Simulation summary

## Mn4AsCl5 (space group No. 10), transition: Néel
r2SCAN+U+rVV10 fit to orders results
Weiss temperature θ from a fit to spin-configuration energies: -265 K

## FeTl2LiCl6 (space group No. 127), transition: Néel
r2SCAN+U+rVV10 fit to orders results
Weiss temperature θ from a fit to spin-configuration energies: -584 K
spin-wave bandwidth from exchange constants fitted to magnetic orderings: 58 meV
magnon speed from a fit to the energies of magnetic configurations: 29.7 km/s

## VKCl3 (space group No. 194), transition: Néel
r2SCAN+U fit to orders results
Weiss temperature θ from a fit to spin-configuration energies: -535 K

## CoF3 (space group C2/c), transition: Néel
PBE+U fit to orders results
Weiss temperature θ from a fit to spin-configuration energies: -778 K
spin-wave bandwidth from exchange constants fitted to magnetic orderings: 91 meV
magnon speed from a fit to the energies of magnetic configurations: 30.3 km/s

## Fe4Ag2Se2S5 (space group No. 5), transition: Néel
r2SCAN fit to orders results
Weiss temperature θ from a fit to spin-configuration energies: -2534 K

## ScFeNa2O4 (space group No. 166), transition: Curie
r2SCAN+U fit to orders results
Weiss temperature θ from a fit to spin-configuration energies: 48 K

## MnSbO4 (space group No. 88), transition: Curie
r2SCAN+rVV10 fit to orders results
Weiss temperature θ from a fit to spin-configuration energies: 136 K